G0W0 with spin-orbit coupling gives Mg4S5Zn [I-4] a theoretical Eg of 5.1 eV.
r2SCAN+rVV10 gives STeTi [P-3m1] a theoretical Eg of 0.0 eV.
an optimally tuned hybrid with spin-orbit coupling predicts that CuInMg2Te4 [I-42m] has a theoretical Eg of 2.0 eV.
r²SCAN gives Ti6Zn7 [R-3m] a theoretical Eg of 0.0 eV.
revTPSS gives GaNb6Pd [Pm-3] a theoretical Eg of 0.0 eV.
r2SCAN+rVV10 gives BiS6Sc3 [P2_1/m] a theoretical Eg of 1.8 eV.
HSE06+D3 gives Ga36SSe35 [P3m1] a theoretical Eg of 1.8 eV.
HSE predicts that Al2F16Sr5 [Ccce] has a theoretical Eg of 9.4 eV.